DFT results

We ran r²SCAN+rVV10 on K4Tl3Br8 in C2/m and found that its formation energy is -1.4 eV/atom.

We ran DFT (r2SCAN) on MgZn6Ga2 in Immm (remark: elastically unstable) and found that its elastic constant (C11) is 51.4 GPa, its elastic constant (C12) is 61.3 GPa, its elastic constant (C13) is 61.2 GPa, its elastic constant (C22) is 94.5 GPa, its elastic constant (C23) is 57.8 GPa and its elastic constant (C33) is 125 GPa.